First-principles data

With B3LYP-D4/C-PCM with 12 explicit outer waters, we obtain for aqueous-phase [Ru(NH2OH)(OH)(H2O)4]+ (octahedral, singlet, ligand bound by 1 amine N, protonated at O on N; ligand, in any protonation state: hydroxylamine) a mean coordination bond length ⟨Ru–N(amine)⟩ of 2.065 Å, an average Ru–OH bond length of 2.124 Å, an average Ru–OH₂ bond length of 2.179 Å, a count of donated hydrogen bonds to outer-sphere water of 9 and a hydrogen-bond number NHB (donor: outer waters, acceptor: solute) of 7.